AlB<sub>2</sub>PAs<sub>2</sub> [#44] by PET-OMat-S (machine-learned potential) => bulk modulus 108 GPa
CsGeSbI<sub>6</sub> [#149], 3 GPa by HSE06 => lattice parameter a 7.637 Å, length of lattice vector c 7.336 Å, crystal density 4.879 g/cc, average nearest-neighbor distance 3.010 Å, shortest Sb–neighbor distance in the first coordination shell 2.976 Å, distance from antimony to the furthest atom in its first coordination sphere 2.976 Å
Au<sub>3</sub>AgPd<sub>6</sub>Sb<sub>2</sub> [#8] by MS-PBEl (remark: doubtful: it relaxed to a cell whose proportions differ from the given one's by over 8%) => E<sub>form</sub> -0.27 eV/atom
ordered TiTaSe<sub>0.75</sub>S<sub>0.25</sub> [#107] by r²SCAN+D3(BJ) => minimum optical phonon frequency ω<sub>min</sub> at the Γ point (imaginary modes negative) 76.53 cm^-1
PdHf<sub>2</sub>Si<sub>2</sub> [#71], 1.5 GPa by HSE06 => computed band gap 0.00 eV
Au<sub>2</sub>WTi<sub>3</sub> [#123] by PBEsol+SOC => N(E) within ~0.2 eV of E<sub>F</sub> 0.978 states/eV per atom, maximum absolute m<sub>orb</sub> over all atomic sites 0.027 Bohr magnetons
SnHf<sub>2</sub>Se<sub>6</sub> [#148] by HSE06+D3(BJ) => computed band gap 0.53 eV
ZnGa2SeSTe2 [P1] by DD-PBE0 => computed minimum direct band gap 2.033 eV
Ga<sub>3</sub>Ir<sub>4</sub>Ge [#123], using the Co<sub>4</sub>Ga<sub>3</sub>Ge cell parameters by r2SCAN => N(E) within ~0.2 eV of E<sub>F</sub> 0.548 states/eV per atom
AlMgTlCl<sub>6</sub> [#149] by PET-OMat-S (machine-learned potential) => elastic modulus C<sub>44</sub> 6.83 GPa, Voigt-Reuss-Hill Poisson ratio ν<sub>VRH</sub> 0.308, longitudinal wave velocity of the polycrystalline aggregate 3.221 km/s, S-wave velocity of the polycrystalline material 1.695 km/s, elastic-constant Debye temperature T<sub>D</sub> 185.3 K
CoFeEuP<sub>2</sub> [#119] by PBEsol+U+SOC => net magnetization 1.41 μB/atom
LiRh<sub>2</sub>Zr [#123] by MACE-MPA-0 (machine-learned potential) => mean atomic volume 15.4 Å³ per atom
In<sub>2</sub>ZnTi [#123], using the ScZnIn<sub>2</sub> cell parameters by HISS => computed band gap 0.00 eV
RhZrLu<sub>2</sub> [#123] by PET-OMat-S (machine-learned potential) => elastic modulus C<sub>44</sub> 43.69 GPa, Voigt-Reuss-Hill Poisson ratio ν<sub>VRH</sub> 0.314, longitudinal wave velocity of the polycrystalline aggregate 3.588 km/s, S-wave velocity of the polycrystalline material 1.868 km/s, elastic-constant Debye temperature T<sub>D</sub> 220.4 K
ordered Zr<sub>0.5</sub>Ti<sub>0.5</sub>O [#150] by r²SCAN-L => N(E) within ~0.4 eV of E<sub>F</sub> 0.169 states/eV per atom, formation energy referenced to the P-62m phases of TiO and ZrO 38.75 meV/atom
VCo<sub>2</sub>Si<sub>3</sub> [#115] by r2SCAN => lattice parameter a 3.755 Å, length of lattice vector c 5.477 Å, crystal density 5.441 g/cc, average nearest-neighbor distance 2.319 Å, average distance from Co to its 8 nearest neighbors 2.324 Å
PdRuP [#129] by PBEsol+DMFT => largest screened d-shell local moment in the paramagnetic phase 0.107 Bohr magnetons, largest unscreened (instantaneous) d-shell local moment 1.441 Bohr magnetons, quasiparticle mass renormalisation 1.124
AgLa<sub>2</sub>Ba [#99] by PBEsol => bulk modulus 25 GPa
Sc<sub>2</sub>InYB<sub>2</sub>N<sub>6</sub> [#8] by r2SCAN => average nearest-neighbor distance at the 6-coordinate B site 2.060 Å
TaZrHf<sub>2</sub>Se<sub>2</sub>Te<sub>6</sub> [#1] by HSE06+D3(BJ) => computed band gap 0.00 eV
ordered In<sub>0.2</sub>Al<sub>0.8</sub>As<sub>0.8</sub>Sb<sub>0.2</sub> [#160] by PBEsol => minimum optical phonon frequency ω<sub>min</sub> at the Γ point (imaginary modes negative) 37.46 cm^-1, mean phonon thermal conductivity κ<sub>ph</sub> at a temperature of 300 K 20.25 W m-1 K-1, κ<sub>lat</sub> ⊥ c at 300 K 24.66 W m-1 K-1, isotopically pure lattice thermal conductivity κ<sub>pure</sub> at 300 K, averaged over x, y and z 20.37 W m-1 K-1
HgLi<sub>2</sub>GeS<sub>2</sub>Te<sub>2</sub> [#42] by HSE06 => computed minimum direct band gap 1.061 eV
ZnFeRuTa [#216] by HSE06 (remark: doubtful: the result may have an error that comes from the set-up or the analysis) => minimum optical phonon frequency ω<sub>min</sub> at the Γ point (imaginary modes negative) -189.3 cm^-1
HgPd<sub>3</sub> [#139] by PBEsol => minimum optical phonon frequency ω<sub>min</sub> at the Γ point (imaginary modes negative) 122.0 cm^-1
BeRb<sub>2</sub>Cs<sub>2</sub>As<sub>2</sub> [#166] by WC => computed band gap 0.77 eV
Y2LuF3Br6 [C2/m] by SevenNet-l3i5+D3(BJ) (machine-learned potential) => bulk modulus 18 GPa
Al<sub>5</sub>Ir [#47], (010) biaxial strain, ε<sub>∥</sub> = +2.4%, ε<sub>⊥</sub> = 0 by optB88-vdW => N(E) within ~0.2 eV of E<sub>F</sub> 0.368 states/eV per atom
half-Heusler RhHfAs by PET-OMat-S (machine-learned potential) => minimum optical phonon frequency ω<sub>min</sub> at the Γ point (imaginary modes negative) 169.9 cm^-1
ReCuO<sub>4</sub> [#82] by PBEsol => mean atomic volume 25.2 Å³ per atom
CdFrI<sub>2</sub>Cl [#123] by LDA+SOC => bulk modulus 31 GPa
In<sub>2</sub>LiSbS<sub>2</sub> [#119] by r2SCAN => electron band mass 0.08 m_0
Mn<sub>3</sub>HgSTe<sub>3</sub> [#5] by r2SCAN => electron band mass 0.22 m_0